Crystal & Symmetry & Functional & Remark & Average H$_2$ desorption energy for complete release (RPA) [eV per molecule] \\
\hline
Mg3Rh2H12 & Pn-3 & the RPA on a reaction (on r2SCAN's orbitals, with some energies from r2SCAN) & from its rivals & 0.36 \\